Calculated properties

Crystal, Symmetry, Functional, Remark, Result, observed
Ca-Au-Bi compound Ca2AuBi, Fm-3m, r2SCAN+rVV10, -, phonon free energy at 50 K 16 meV/atom; phonon free energy at 100 K 7 meV/atom; phonon free energy at 200 K -27 meV/atom; phonon free energy at 298 K -72 meV/atom; phonon free energy at 600 K -256 meV/atom; phonon free energy at 1000 K -559 meV/atom, -
zinc aluminum chromium oxide (ZnAlCrO4), Imma, r2SCAN+U, -, percentage change in lattice constant a for a volume change of 1% 0.36; percent change in lattice parameter b per 1% change in volume 0.35; percent change in lattice parameter c per 1% change in volume 0.29, -
Sb2OS2, C2/m, HSE, -, electronic contribution to the dielectric constant 7.99; index of refraction (n) 2.83; birefringence δ 0.582; normal-incidence reflectivity from ε_∞ 0.228; electronic dipole polarizability 18.3 Å³ per formula unit, "refractive index = 2.74 (kermesite, at 589 nm, middle principal value)"
Mg3SeS2, Cc, r²SCAN, signs depend on the cell's orientation, ionic contribution to the Pockels coefficient r33 -0.79 pm/V; ionic contribution to the Pockels coefficient r21 -0.57 pm/V; ionic contribution to the Pockels coefficient r62 -0.57 pm/V; ionic contribution to the Pockels coefficient r11 0.56 pm/V; ionic contribution to the Pockels coefficient r13 0.41 pm/V; ionic contribution to the Pockels coefficient r23 0.40 pm/V, -
Nb3AsTe3, P63/m, r²SCAN, -, plasma energy ħω_p 1.6 eV; Fermi-surface rms of the electron group velocity 0.28 ×10⁶ m/s; logarithmic average phonon frequency ω_log 15 meV; root-mean-square phonon energy ħω_2 weighted by electron–phonon coupling 18 meV; λ⟨(ħω)²⟩ 93 meV²; phonon energy at 50% of the integrated e-ph coupling strength λ 14 meV, -
RbH2PO2, Pnma, r²SCAN, without LO-TO splitting, maximum zone-center phonon frequency (no LO-TO splitting) 2345 cm-1, -
α-Hg2MoO4, C2/c, r2SCAN and r2SCAN+rVV10, -, static k value 17, -
CuAlCr4S8, F-43m, r²SCAN, -, ΔE_hull 0.0 meV/atom; atomisation energy per atom 4.29 eV per atom; crystallographic density D_x 3.76 g/cc, -